We ran PBEsol on Ti3Fe2Zn (P4/mmm) (at 7.5 GPa) and found that its D(E) averaged from about 0.2 eV below to about 0.2 eV above E_F is 0.454 states/eV per atom. When ZrTiNbN3 (P3m1) is calculated with HSE06 (remark: without LO-TO splitting), the highest optical phonon frequency at Γ is 569 cm^-1. We ran LDA on SrCuIn2Sn (I4mm) and found that its atomic volume is 24 Å³ per atom. We ran HSE06 on ordered Ba₀.₇₅Sr₀.₂₅ (Cmmm, orthorhombic) (remark: without LO-TO splitting) and found that its highest optical phonon frequency at Γ is 79 cm^-1. We ran HISS on BaSrCa₂P₂O (I4mm, tetragonal) (+1% uniaxial strain along [001]) and found that its lowest optical phonon frequency at Γ (imaginary shown as negative) is 84.11 cm^-1. We ran PBEsol on Ti₂Ni₂InBi (I-42d, tetragonal) and found that its hole effective mass (harmonic mean over directions) is 0.906 m₀, its Voigt–Reuss–Hill shear modulus is 62.54 GPa, its VRH Young's modulus is 161.1 GPa, its elastic stiffness constant C11 is 221.5 GPa, its elastic stiffness constant C12 is 80.32 GPa and its elastic stiffness constant C13 is 79.66 GPa. When HfGeO₄ (P2₁2₁2, orthorhombic) is calculated with MGGAC, the hole effective mass (harmonic mean over directions) is 1.630 m₀. When TaW2Mo5 (I4/mmm) is calculated with PET-OMat-S (machine-learned potential), the atomic volume is 16 Å³ per atom. When Na5CuO2Te (P4/mmm) is calculated with HSE06, the theoretical band gap is 2.6 eV. When LuHfNO₂ (I2₁2₁2₁, orthorhombic) is calculated with r²SCAN, the formation energy per atom is -3.1 eV atom⁻¹. When RbLiHgF₆ (P312, trigonal) (on the lattice of KLiHgF6) is calculated with LDA, the D(E) averaged from about 0.2 eV below to about 0.2 eV above E_F is 1.000 states/eV per atom. We ran PBEsol on Ta2WTi2 (I4mm) and found that its out-of-plane (c-axis) ρλ product is 9.419 10⁻¹⁶ Ω m². When SnPbSi (Imm2, orthorhombic) is calculated with HSE06, the theoretical band gap is 0.0 eV. We ran PET-OMat-S (machine-learned potential) on Na₂AuCl (Fm-3m, cubic) and found that its elastic stiffness constant C11 is 53.07 GPa, its elastic stiffness constant C12 is 7.40 GPa and its elastic stiffness constant C44 is -0.54 GPa. We ran vdW-DF3-opt1 on NaClF₆ (R-3, rhombohedral) (remark: doubtful) and found that its electron band mass is 2.13 m₀. We ran r²SCAN on In₂AlGa₃Sb₆ (P1, triclinic) and found that its calculated density is 5.353 g/cc, its mean NN distance is 2.684 Å, its cell length a is 7.682 Å, its lattice constant b is 7.686 Å, its c-axis length is 7.692 Å and its average nearest-neighbor distance at the 4-coordinate Sb site is 2.720 Å.